DFT results

Crystal, Space group, System, Functional, Remark, Result
reaction of [Co(H₂O)₆]²⁺ with C₇H₄O₃²⁻ in water to give [Co(C₇H₄O₃)(H₂O)₄] and 2 H₂O, -, "ligand, in any protonation state: salicylate", ωB97M-V/SMD//B3LYP-D4 with 12 explicit outer waters, this method missed its lab check; the method's mean absolute error on like measurements is 2.5 log units, log10 of the stability constant at 25 °C 10.3; ΔG°_rxn(25 °C) -59.0 kJ mol⁻¹
alpha-aluminum oxide, R3̄c, "Pd substituting for Al, charge -1, spin 1, about C3 symmetry, nucleus: Al with 6 O at 1.81 to 1.99 Å, 3.56 Å from the atom with the most spin, mean of 3 alike", DD-PBE0 on HSE06 geometries, -, ²⁷Al C_Q -4.38 MHz; atomic spin population (Voronoi partitioning) 0.002 electrons
"chlorinated monoclinic HfO2(-111), with 9.2 Cl per nm²", -, "ligand transfer Cl* + CF3COOH → CF3COO* + HCl, which hands CF3COO to a top Hf atom (originally bonded to 4 O and 3 Cl), 1.31 nm² cell", rev-vdW-DF2//r2SCAN+rVV10, not checked against measurements; a far lower form of the product probably exists; includes the strain of a crowded layer; the product has a lower form, "net reaction energy including product desorption, relative to the separated reactants 0.18 eV; product desorption energy 0.26 eV"
vacant O site near the interface of La-doped HfO₂/SiO₂ on Si(001), -, "0.3 Å into the amorphous SiO2 from interface 3, the second interface of SiO2 with HfO2, total charge 0, reaction: the O vacancy + H2 → 2 H on its cations", r2SCAN + transition-state theory with a kT/h prefactor, one path at one site in one model; not checked against measurements, "log10 k_r (s⁻¹, ZPE-corrected, T = 125 °C) -2.5; log10 k_r (s⁻¹, ZPE-corrected, T = 400 °C) 4.0"
hexagonal La2O3, P-3m1, "Hf on La's site next to Hf on La's site, charge +1, spin 1/2, about C1 symmetry, nucleus: Hf with 5 O at 2.02 to 2.12 Å, part of the defect and with the most spin", HSE06, this charge is never the stable one; the isotropic part lacks core polarization, ¹⁷⁷Hf isotropic hyperfine parameter a_iso 11.4 MHz; ¹⁷⁷Hf anisotropic hyperfine parameter b (A∥ = a + 2b) 5.33 MHz
polar orthorhombic Hf₀.₅Zr₀.₅O₂ (space group 29) with cation-site Ga at 12.5% and compensating O vacancies on 3.12% of the O sublattice, -, "(111) film, biaxial strain ε = +2%, one Hf₁₄Zr₁₄Ga₄O₆₂ quasirandom cell, lowest-lying unconstrained +P to −P path found, 32 f.u.", r2SCAN+rVV10, the polar phase is strongly distorted, volume per cation site at the transition state 33.51 Å^3; calculated E_g (at the transition state) 4.19 eV
atomic H adsorbed on Ru/Si-terminated CsCl-type RuSi(110) precovered with 10.3 H per nm², -, 0.97 nm² cell, rev-vdW-DF2, this method missed its lab check on clean surfaces; an adsorbed state may be short-lived, formation energy w.r.t. H₂ gas -0.07 eV; shift in adsorption energy vs. the clean surface (positive if weaker) 0.15 eV
clean (110) surface of GaAs strained in-plane by +3.0%, -, "reaction PH3(g) → PH2* + H* (dissociative adsorption; PH2 goes to the Ga atom and H to the As atom) at two bonded surface atoms (bare Ga and bare As), periodic surface cell, 1.44 nm²", rev-vdW-DF2//r2SCAN+rVV10, not checked against measurements, binding energy before reaction (negative if bound) -0.66 eV; reaction energy from separated reactants to product -0.48 eV
4H-SiC, P63mc, "Mg on Si's site next to Ti on Si's site, 4H polytype, charge -2, C1 symmetry, local vibrational mode: the 4th highest of 5, mostly of atoms other than the defect's Mg, in a phonon gap", r2SCAN, -, kinetic energy fraction of the mode localized on a C neighbor at 2.08 Å from the defect Mg 0.29; kinetic energy fraction of the mode localized on a C neighbor at 2.09 Å from the defect Mg 0.16; fraction of the mode's kinetic energy on a nearby C atom (larger contribution of 2 such atoms) 0.07; squared amplitude of the normalized mass-weighted eigenvector on a nearby C atom (smaller value of 2 such atoms) 0.06; fractional contribution of the defect's magnesium atom to the kinetic energy of the mode 0.06; kinetic energy fraction of the mode localized on a C neighbor at 2.07 Å from the defect Mg 0.04
unpassivated Si(111) surface in the 2×2 adatom–rest-atom structure, -, "Al atom (in C2H6Al; bonded to 2 C, and to 2 Si of the surface) of reacted AlMe3 (split into C2H6Al (on Si) and CH3 (on Si)), areal coverage of 0.65 per square nanometer", PBEsol ΔSCF on r2SCAN+rVV10 geometries, "its lab check passed, but had no case like this; the real surface's full reconstruction is left out; its calibration, in a metal, may not carry over; other products may be lower", "Al 2p3/2 binding energy (referenced to the vacuum level of the adsorbate-free surface, calibrated to one measured line) 76.91 eV"
"indium zinc oxide (amorphous, 1 In per 1 Zn)", -, "O atom (bonded to 4 In; 2.75 Å from the defect) at an O vacancy holding one H (charge +1; as H on metal; the missing O was bonded to 3 In and 1 Zn; nearest metals Zn at 1.8 Å, In at 2.2 Å, In at 2.3 Å, In at 2.8 Å and In at 2.9 Å)", LAK on r2SCAN geometries, such values missed their lab check; a learned potential made the glass, ¹⁷O quadrupole coupling C_Q (eQV_zz/h) -2.29 MHz
clean anatase TiO₂(001), -, "etch step CH3Cl(g) → CH3 (on 1 O) + Cl (on 1 Ti), with the surface's Ti-O parted (CH3Cl breaking its C-Cl bond), 1.28 nm^2 surface supercell", r2SCAN+rVV10, "not checked against measurements; the surface is metastable, as it has a lower form", initial-state adsorption energy E_ads (negative values indicate binding) -0.62 eV; reaction energy relative to the separated reactants -1.49 eV
all-amorphous Al₂O₃-on-InGaZnO₄ stack, -, Al atom (bonded to 4 O at 1.68 to 1.87 Å; 3.0 Å from the defect's centre; 1.9 Å into the amorphous Al2O3 from the interface) at an O vacancy with added S (charge +6; 0.9 Å into the amorphous InGaZnO4 from the interface) in a stack, HSE06 ΔSCF, atoms' shifts narrowly missed their lab check; one small model of the interface; includes a wider rearrangement of the stack; an unsure alignment; atoms move off their sites; the frozen core made Al's shifts 12% off in test molecules, core-level shift (CLS) of Al 2p from its mean binding energy inside the pristine (defect-free) amorphous Al₂O₃ 1.43 eV
dissociation of adsorbed HCHO into HCO* and H* on Ru(0001) carrying 0.6 p-cymene per nm², -, "1.59 nm² cell, cymene: p-cymene", harmonic transition-state theory on optB88-vdW//rev-vdW-DF2, the same calculation in rev-vdW-DF2 missed its lab check on clean surfaces' barriers; any barrier to entering the layer is left out, "log10 of the reactive sticking probability at 300 °C, assuming no blocking by the layer 0.0"
gaseous BMe2(SiMe3)⁺, -, "doublet, cation of: dimethyl(trimethylsilyl)borane", ωB97X-D3(BJ), -, B Hirshfeld charge 0.27 e; Hirshfeld partial charge on each Me ligand 0.10 e; net Hirshfeld charge on the TMS ligand 0.54 e; Hirshfeld spin population on the B atom 0.34; Hirshfeld spin population on each methyl ligand 0.11; Hirshfeld group spin population of Si(CH3)3 0.45
gas-phase ion-pair formation e⁻ + Si(NH2)(NMe2) → Si(NH2)⁻ + NMe2⁺ (rearranged) + e⁻, -, -, PBE0-D3(BJ)//ωB97X-D3(BJ), not checked against measurements; a ground state's spin is unsure, 0 K thermochemical threshold energy 9.37 eV
HfZrO₄ (HZO), Pc, "O self-interstitial, spin-polarized, total moment 0 μB at charge state +2 and 1 μB at charge state +1, not the lowest-energy structure but a metastable one at charge state +2", HISS, "a lower electronic state was found; one charge is never the lowest (negative U); one vibration describes it poorly; from an extrapolated curve; such barriers missed their lab check, and real ones can be far lower", "ΔE_b for electron capture, q = +2 (classical, from potential energy curves along the configuration coordinate) 0.06 eV"
decomposition step of surface-bound cyclic CH₂CH₂CH₂CH₂CH₂ to cyclic CH₂CH₂CH₂CH₂CH plus adsorbed H on Al/Ru-terminated RuAl(110), -, -, optB88-vdW//rev-vdW-DF2, not checked against measurements, reaction energy at infinite separation of the adsorbed species 0.03 eV
α-cristobalite SiO2(101) with 4.9 single silanols per nm², -, "C atom (in C7H17HfN2O2; bonded to 3 H and N; one of 2 alike) of the adsorbed product of the step O-Hf(NEtMe)3* + HCOOH → O-Hf(NEtMe)2(O2CH)* + HNEtMe (earlier: Hf(NEtMe)4 binds at O-H and loses NEtMe as HNEtMe), coverage 0.61 per nm²", r2SCAN+rVV10, the product may have lower forms, "length of the shortest carbon–hydrogen bond 1.09 angstrom; maximum C–H bond length 1.10 angstrom; d(C–N) 1.47 angstrom; height along the surface normal, measured from the adsorbate-free slab's topmost heavy atom 1.3 angstrom"
"gallium zinc oxide (amorphous, 2 Ga per 1 Zn)", -, "Ga atom (bonded to 4 O; 3.73 Å from the defect) (the lower in coupling of 2 such) at an O vacancy holding one H (charge -1; as H on metal; the missing O was bonded to 3 Ga; nearest metals Ga at 1.6 Å, Ga at 1.7 Å, Ga at 2.2 Å, Zn at 3.3 Å and Ga at 3.5 Å)", HSE06 on r2SCAN geometries, such values missed their lab check; a learned potential made the glass; metals trap two of the electrons, C_Q(⁷¹Ga) -13.2 MHz
diamond-cubic germanium, -, "complex of substitutional Sb and substitutional Sn, at the measured lattice, charge +1, atom: Sb with 3 Ge at 2.61 Å and 1 Sn at 2.76 Å, part of the defect", HSE06 ΔSCF on r2SCAN geometries, "such values missed their lab check, which had only other elements; one k-point can split like atoms by about 0.3 eV", Sb 3d BE shift referenced to the antimony-on-germanium defect with charge +1 -0.10 eV
a-La₂Hf₂O₇, -, "reaction Hf-O + H2 → Hf-H + H-O of one molecule with one Hf-O bond, at one 2.15 Å bond picked for a low transition state and for a low product, with the attacked Hf bonded to 6 O, and the leaving O to 2 Hf and 2 La at angles of 90°, 123° and 126° to the bond", transition-state theory on r2SCAN+rVV10, not checked against measurements; a learned potential made the glass; other bonds change too; the search is unsure in glasses with a metal; no tunnelling or back reaction, "common logarithm of the rate constant in s⁻¹ at T = 400 °C, given a molecule neighboring the bond 12.4; common logarithm of the rate constant in s⁻¹ at T = 900 °C, given a molecule neighboring the bond 12.6"
magnesium aluminum oxide spinel, Fd3̄m, Ce substituting for Al, DD-RSH-CAM, not checked against measurements, highest stable charge state 1 e
splitting of the cyclic adsorbate CH₂CH₂CHCHCH into adsorbed CpH and one hydrogen adatom on the silicon-terminated (110) facet of Mo₅Si₃, -, -, rev-vdW-DF2, -, "C–H distance in the transition state, breaking bond 1.53 angstrom; rigid-slab imaginary frequency at the first-order saddle point, given as a positive number 782 cm^-1; net atomic Bader charges summed over the adsorbate in the transition state -1.52 e; ZPE correction to the forward barrier -0.14 eV"